First-principles data

With ωB97M-V/SMD//B3LYP-D4, we obtain for silicon–bromine bond cleavage by H3PO4 in aqueous media on a halogen-etched silicon surface modeled as a Si(SiH3)3–Br cluster (3 additional explicit H₂O, etchant at 1 mol L⁻¹, associative reaction path) (remark: this method missed its lab check; the change with temperature is unreliable) a ΔG‡ at 80 °C (maximum rise in G from the reactants or any prior minimum) of 35.9 kJ mol⁻¹, a base-10 logarithm of the per-bond Eyring rate in s⁻¹ at 80 °C and an etchant concentration of 1 mol L⁻¹ of 7.6, a ΔG‡ at 160 °C (maximum rise in G from the reactants or any prior minimum) of 51.5 kJ mol⁻¹ and a base-10 logarithm of the per-bond Eyring rate in s⁻¹ at 160 °C and an etchant concentration of 1 mol L⁻¹ of 6.7.
Calculations on diffusion of interstitial Co in polar orthorhombic HfO2 in #29 (path: the lowest for long-range travel along one line, charge 0) with HSE06 (remark: the supercell may bias an open shell's anisotropy; a loosely converged saddle; not checked against measurements) yield a lowest principal value of the elastic dipole difference, saddle point minus orientation-averaged ground state (positive = expansive) of -0.3 eV, a middle eigenvalue of ΔP = P_saddle − ⟨P_ground state⟩, with ⟨ ⟩ the average over orientations (positive for lattice expansion) of 6.4 eV and a largest eigenvalue of ΔP_ij = P_ij(saddle) − ⟨P_ij(ground state)⟩ averaged over orientations (positive for lattice expansion) of 15.9 eV.
Calculations on a Ga atom (bonded to 4 O; 3.85 Å from the defect) at an O vacancy (charge 0; the missing O was bonded to 2 Ga and 1 Zn; nearest metals Ga at 1.7 Å, Zn at 1.7 Å, Ga at 2.4 Å, Ga at 3.2 Å and Ga at 3.5 Å) in a-Ga-Zn-O (cation ratio Ga:Zn = 2:1) with r2SCAN (remark: not checked against measurements; a learned potential made the glass; with the core hole its sign may differ) yield a Ga 1s binding energy shift without final-state effects, relative to the Ga average in the defect-free film of 0.56 eV and an initial-state contribution to the Ga 1s binding energy shift, referenced to the same atom with no defect present of 0.19 eV.
With r2SCAN on r2SCAN+rVV10 geometries, we obtain for a surface Ir atom (bonded to 9 Ir, and to Si of the adsorbate; 0.1 Å above the adsorbate-free surface's top heavy atom) beside reacted SiH2(NHtBu)2 (split into C8H20N2Si (on Ir) and 2 × H (on Ir)) on pristine Ir(111) (surface coverage 0.63 nm⁻²) (remark: other products may be lower) an Ir Bader charge (ground state) of -0.52 e and a net Bader charge of the core-ionized iridium atom, core-hole charge included of -0.62 e.
Calculations on Pt diffusing by the vacancy mechanism in ZrC in #225 (substituting for Zr, as a complex with a vacant Zr site) with optB86b-vdW on r2SCAN geometries (remark: not checked against measurements) yield a binding energy of the solute–vacancy pair (positive values mean binding) of 2.65 eV.
Calculations on a Zr atom occupying a Si lattice site neighboring a Zr atom occupying a Si lattice site (Zr_{Si}–Zr_{Si}) in alpha-quartz SiO2 (charge -1, spin 1/2, about C1 symmetry, nucleus: O with 2 Si at 1.61 to 1.62 Å, 3.58 Å from the atom with the most spin) with r2SCAN on HSE06 geometries (remark: a lower, rearranged state exists; in a test radical the isotropic part was over 25% off the all-electron value) yield an isotropic hyperfine interaction with the oxygen-17 nucleus of -13.7 MHz and a ¹⁷O anisotropic HFCC A_aniso (A∥ = A_iso + 2A_aniso) of -1.01 MHz.
With PBEsol on r2SCAN geometries, we obtain for a Pd atom occupying a W lattice site (Pd_{W}) in WC in #187 (chemical potentials bounded by the elemental phases or spontaneous vacancy formation, competing compounds not considered) (remark: not checked against measurements) a solution energy of Pd under W-rich conditions, relative to bulk Pd of 3.60 eV and a solution energy of Pd under C-rich conditions, relative to bulk Pd of 3.10 eV.
Calculations on the C_Si substitutional defect near the SiO2-on-4H-SiC polar-face interfaces (model 3) (4.1 Å into amorphous SiO2 from interface 1 (Si face, (0001), of 4H-SiC), site bonded to 4 O) with HSE06 (remark: one site in one model; shallow levels aren't counted; includes a wider rearrangement of the stack) yield a lowest-energy charge state throughout the 4H-SiC gap of 0.00 e.
Calculations on interstitial Ir in zinc-blende GaAs in F-43m (charge +2, spin 1/2, about Cs symmetry, nucleus: Ir with 4 As at 2.42 to 2.46 Å and 1 Ga at 2.43 Å, part of the defect and with the most spin) with HSE06 (remark: transition-metal guests' couplings missed their lab check; the orbital term is left out, and may be large; the isotropic part lacks core polarization; in a test radical the isotropic part was over 25% off the all-electron value) yield an anisotropic ¹⁹³Ir hyperfine constant b (A∥ = a + 2b) of 18.5 MHz.
Calculations on a Pca2_1 Hf0.5Zr0.5O2(111) ferroelectric capacitor with Pt(111) electrodes under short-circuit boundary conditions (6 cation planes thick, ordered alloy, fcc Pt strained to fit the film, abrupt single-domain model, polarization counted from cubic fluorite, with W in place of all the outermost cations and 1 O added for each outermost cation at its top interface, polarized toward the top interface) with TASK on r2SCAN+rVV10 geometries (remark: not checked against measurements; an electrode reconstructed; the film became distorted at an interface; an electrode reconstructed in the reference capacitor) yield a top-interface n-type SBH change from its stoichiometric value of -0.63 eV.
Calculations on the reaction [Pt(SO4)(H2O)3](aq) ⇌ [Pt(SO4)(OH)(H2O)2]⁻(aq) + H⁺(aq) (ligand, in any protonation state: sulfate) with DLPNO-CCSD(T)/CBS//B3LYP-D4 plus ωB97M-V/SMD solvation with no outer waters and a literature proton hydration energy (remark: the same calculation in ωB97M-V/SMD missed its lab check; the method's mean absolute error on like measurements is 4.4 log units) yield an acid dissociation exponent at 25 °C of 3.0.
With r2SCAN on HSE06 geometries, we obtain for a N interstitial neighboring a Sc atom occupying a Ga lattice site (N_{i}–Sc_{Ga}) in alpha-GaN (charge +2, spin 1/2, about Cs symmetry, nucleus: Ga with 4 N at 1.91 to 2.01 Å, 4.54 Å from the atom with the most spin, mean of 2 alike) an atomic spin population (Voronoi partitioning) of 0.002 electrons.
With HSE06 on r2SCAN geometries, we obtain for Mo_i in amorphous TeO2 (averaged over the lowest-energy site in each cell) (remark: not checked against measurements; a learned potential made the glass; a charge between them is left out, as it didn't stay on the guest) a transition level ε(+3/0) measured from the VBM of 1.97 eV.
Calculations on an ordered monolayer of the thiol C10H5F17S (R-SH → RS* + H*, R = 1H,1H,2H,2H-perfluorodecyl, H* on a surface anion) on bare tetragonal SrTiO3(001), SrO-ended (1.65 molecules per nm², 1 per cell) with rev-vdW-DF2 (remark: this kind of calculation missed its lab check; such tilts were far too large) yield a θ_tilt of the chains (vs surface normal) of 70 deg.
With rev-vdW-DF2, we obtain for dissociation of adsorbed CH3N(CH)CH3 into adsorbed N(CH3)2 and CH on the Al-terminated (110) surface of D0₂₃ ZrAl3 a d_TS(C-N), breaking bond of 2.25 Å, an absolute value of the transition-state imaginary frequency, frozen slab of 232 1/cm, a net adsorbate charge at the transition state from Bader analysis of -1.90 e and a zero-point vibrational energy correction to the forward reaction barrier of -0.09 eV.
Calculations on an ordered monolayer of the alkyne C12H5F17 (R-C≡CH → RCC* + ½ H2, R = 1H,1H,2H,2H-perfluorodecyl) on bare Al(111) (3.63 molecules per nm², 1 per cell) with BEEF-vdW on rev-vdW-DF2 geometries (remark: not checked against measurements) yield a work function of the bare surface of 4.28 eV.
With r2SCAN + one-dimensional multiphonon theory with HSE06 coupling, we obtain for interstitial H (H_{i}) in 2H-WSe2 (N↑ − N↓ equivalent to 0 μB at q = +1 and 1 μB at q = 0) (remark: from an extrapolated curve; near or past the s-wave limit, so it only shows fast capture; such values missed their lab check badly, and real capture can be far faster) an electron capture cross section by direct multiphonon emission at 300 K for the defect in charge state +1 of 3.1e-13 cm².
With PW6B95-D3(BJ)//ωB97X-D3(BJ), we obtain for an intermediate species in the gas-phase formation of Rh(SiHCl2)Cl2 from RhCl3 and SiHCl via insertion (singlet state, old and new bonds both present) (remark: not checked against measurements; a ground state's spin is unsure) a relative enthalpy at 298 K (vs. separated reactants) of -374.0 kJ mol⁻¹.
With LAK with a full core hole on r2SCAN geometries, we obtain for an O atom (neighbours Zn at 2.04 Å (which has 4 O), Zn at 2.09 Å (4 O), In at 2.11 Å (5 O), In at 2.15 Å (6 O)) in a-In-Zn-O (cation ratio In:Zn = 1:2) (sample 3, generated by quenching, no defect introduced, smeared by 1 eV, energy axis anchored to the peak position measured for ZnO) (remark: not checked against measurements; a learned potential made the glass) a σ_peak (O K-edge absorption, 1st of 3 peaks) of 1.25 Mb, an O K-edge XAS peak cross-section (peak 2 of 3) of 0.60 Mb and a photoabsorption cross-section σ at the 3rd of 3 O K-edge peaks of 0.44 Mb.
Calculations on a surface Ge atom (bonded to 3 Ge, and to Si of the adsorbate; 0.5 Å below the adsorbate-free surface's top heavy atom) beside the adsorbed product of the step SiH(NMe2)3 → SiH(NMe2)2* + NMe2* on bare Ge(100) p(2×2) surface with tilted dimers (surface coverage 0.78 nm⁻²) with HSE06 ΔSCF on r2SCAN+rVV10 geometries (remark: its lab check passed, but had no case like this; a 3p hole stands in for the 3d one; the product may have lower forms) yield an E_B(Ge 3d5/2) (adsorbate-free surface E_vac = 0, calibrated to one experimental line) of 33.96 eV and a Ge 3d5/2 BE shift from the substrate signal of 0.13 eV.
With r2SCAN, we obtain for a N atom occupying a Se lattice site neighboring a Cl atom occupying a Se lattice site (N_{Se}–Cl_{Se}) in cubic ZnSe (charge 0, Cs symmetry, local vibrational mode: the 4th highest of 4, mostly of atoms other than the defect's N) (remark: may lie within the host's longitudinal optical band) a fraction of the mode's kinetic energy on a Zn atom 1.92 Å from the defect's N atom of 0.25, a kinetic energy fraction of the mode localized on the larger contributor of the 2 Zn neighbors at 1.97 Å from the defect N of 0.18, a kinetic energy fraction of the mode localized on the smaller contributor of the 2 Zn neighbors at 1.97 Å from the defect N of 0.18 and a fraction of the mode's kinetic energy on a Zn atom 1.99 Å from the defect's N atom of 0.17.
With HSE06, we obtain for a Co atom occupying a Sn lattice site (Co_{Sn}) in rutile SnO2 (neutral charge state with 1 unpaired electron) an on-site IFC of Co (softest axis) of 20.2 eV/Å², an on-site force constant of Co along the intermediate principal axis of 24.2 eV/Å² and an on-site IFC of Co (stiffest axis) of 32.3 eV/Å².
With PBE0-D3(BJ) on r2SCAN+rVV10 geometries, we obtain for the reaction Si-Si + HCl → Si-Cl + H-Si of one molecule with one Si-Si bond in H12Si108 model of a-Si:H with 10% H (d(Si–Si) = 2.29 Å for a single typical bond, attacked Si: 1 H, 3 Si, leaving Si: 4 Si at 103/113/123° to the bond) (remark: a learned potential made the glass; the attacked bond doesn't fully break) a calculated band gap E_g at Γ for the transition structure of 2.19 eV and a calculated HOMO–LUMO gap of the product cell at Γ of 2.10 eV.
With LAK on r2SCAN geometries, we obtain for an In atom (neighbours O at 2.06, 2.09, 2.09, 2.18, 2.40 and 2.53 Å; nearest metal Ga at 2.95 Å; 2.69 Å from the defect) at interstitial H (charge +1; as a hydroxyl; nearest metals Ga at 2.5 Å, In at 2.6 Å, Ga at 2.6 Å, In at 2.7 Å and In at 2.9 Å) in a-In-Ga-O (cation ratio In:Ga = 1:2) (remark: such values missed their lab check, which had only other elements; a learned potential made the glass) a ¹¹⁵In C_Q of 422 MHz and an EFG asymmetry parameter η of 0.26.
With PBEsol (partly with r2SCAN force constants) + T-matrix and Boltzmann transport, we obtain for a Ti atom occupying an Al lattice site (Ti_{Al}) in AlSb in #216 (1 × 10^20 defects per cm^3, each with charge -1 and 2 unpaired electrons, no phonon scattering by free carriers) (remark: the same calculation in r2SCAN missed its lab check on dopants that give free carriers; leaves out scattering by the defect's spin or reorientation) a κ_L (300 K, defect mass perturbation only) of 38.9 W m-1 K-1.
Calculations on the half-cell reaction [Cu(C6H5O)(H2O)5]⁺(aq) + e⁻ ⇌ [Cu(C6H5O)(H2O)2](aq) + 3 H2O in water (ligand, in any protonation state: phenolate) with r2SCAN-D4/SMD//B3LYP-D4 with 12 explicit outer waters (remark: the method's mean absolute error on like measurements is 0.30 V) yield an E° vs SHE of -0.07 V.
Calculations on interstitial oxygen in amorphous InGaZnO4 quenched at 270 K/ps (site adopting a peroxide structure at charge 0, where one O sits 1.98 and 2.12 Å from two Ga and the other 2.09 and 2.22 Å from two In, electron chemical potential at the CBM, energies relative to ½O2) with DD-PBE0 (remark: a learned potential made the glass; not checked against measurements, and a related check on crystals missed; one site in one model; includes a lasting rearrangement of the glass) yield an E_f (q = -2) of -2.58 eV.
Calculations on interstitial Co neighboring a substitutional Zn impurity (Co_{i}–Zn_{Si}) in diamond cubic Si in #227 (charge -1, spin 1, about C3v symmetry, nucleus: Si with 3 Si at 2.34 Å, 1 Zn at 2.43 Å and 1 Co at 2.65 Å, 2.65 Å from the atom with the most spin, mean of 3 alike) with PBEsol on HSE06 geometries (remark: the isotropic part lacks core polarization) yield a ²⁹Si isotropic hyperfine coupling constant of -34.4 MHz and a ²⁹Si anisotropic HFCC A_aniso (A∥ = A_iso + 2A_aniso) of -4.67 MHz.
With r2SCAN on HSE06 geometries, we obtain for interstitial O neighboring a Si-on-C antisite (O_{i}–Si_{C}) in 4H-SiC in #186 (4H polytype, charge +1, spin 1/2, on the quasi-cubic site of C, about C1 symmetry, nucleus: Si with 1 O at 1.65 Å and 3 C at 1.85 to 1.86 Å, 2.79 Å from the atom with the most spin) (remark: this charge is never the stable one; the isotropic part lacks core polarization) a ²⁹Si isotropic hyperfine coupling constant of -49.6 MHz and a ²⁹Si anisotropic HFCC A_aniso (A∥ = A_iso + 2A_aniso) of -5.62 MHz.
With RPBE//rev-vdW-DF2, we obtain for the reaction Ta(NH3)Cp(CO)2* → Ta(NH2)Cp(CO)2* + H* on N-terminated ε-TaN(10-11) (remark: a bond is so stretched that an adsorbate may be little more than its pieces; a pose with a barely broken bond is lower) a transition-state energy relative to the adsorbed reactant of 0.84 eV.
With HISS, we obtain for the Zn_Si substitutional defect near the amorphous SiO2–amorphous InGaZnO4 interface, model 2 (site in the amorphous SiO2 film, 1.6 Å off interface 2, CN = 4 (O)) (remark: one site in one model; includes a wider rearrangement of the stack; involves a charge at which the stack's own anions bond to each other; not converged with the cell's size; the same calculation in HSE06 missed its lab check) a defect effective U parameter centered on charge state +1 of 0.99 eV and a defect effective U parameter centered on charge state 0 of -0.05 eV.
With PBEsol ΔSCF on r2SCAN+rVV10 geometries, we obtain for a surface Al atom (bonded to H and 3 N; 0.1 Å above the adsorbate-free surface's top heavy atom) beside reacted GeH4 (split into GeH3 (on N) and H (on Al)) on bare AlN(10-10) (coverage 1.08 per nm²) (remark: its lab check passed, but had no case like this; its calibration, in a metal, may not carry over; other products may be lower) an E_B(Al 2p3/2) (adsorbate-free surface E_vac = 0, calibrated to one experimental line) of 77.87 eV.